{"formula": "KMgH3", "sg": "Pm-3m", "xc": "PBEsol, with the gap widened to HSE06's", "optical dielectric constant ε_∞ with the gap opened to match HSE06": 3.3, "static dielectric constant ε_0 with a scissor correction to the HSE06 gap": 9.0}
{"formula": "rhombohedral RbTlO₂", "sg": "R3̄m", "case": "carriers: electrons", "xc": "PBEsol, with the gap widened to HSE06's", "optical dielectric constant ε_∞ with the gap opened to match HSE06": 4.5, "static dielectric constant ε_0 with a scissor correction to the HSE06 gap": 13.6}
{"formula": "trigonal PbBiTeI₃", "sg": "P3m1", "case": "carriers: electrons", "xc": "PBEsol, with the gap widened to HSE06's", "optical dielectric constant ε_∞ with the gap opened to match HSE06": 8.4, "static dielectric constant ε_0 with a scissor correction to the HSE06 gap": 22.3}
{"formula": "hexagonal Li2O2", "sg": "P63/mmc", "xc": "PBEsol, with the gap widened to HSE06's", "optical dielectric constant ε_∞ with the gap opened to match HSE06": 2.7, "static dielectric constant ε_0 with a scissor correction to the HSE06 gap": 8.6}
{"formula": "tetragonal Cd₂SiO₄ (cadmium orthosilicate)", "sg": "I4̄2m", "case": "carriers: electrons", "xc": "PBEsol, with the gap widened to HSE06's", "optical dielectric constant ε_∞ with the gap opened to match HSE06": 3.0, "static dielectric constant ε_0 with a scissor correction to the HSE06 gap": 7.3}
{"formula": "stibnite antimony sulfide", "sg": "Pnma", "case": "carriers: electrons", "xc": "PBEsol, with the gap widened to HSE06's", "optical dielectric constant ε_∞ with the gap opened to match HSE06": 11.0, "static dielectric constant ε_0 with a scissor correction to the HSE06 gap": 66.2}
{"formula": "trigonal HfSeS", "sg": "P3m1", "case": "carriers: holes", "xc": "PBEsol, with the gap widened to HSE06's", "optical dielectric constant ε_∞ with the gap opened to match HSE06": 9.5, "static dielectric constant ε_0 with a scissor correction to the HSE06 gap": 40.2}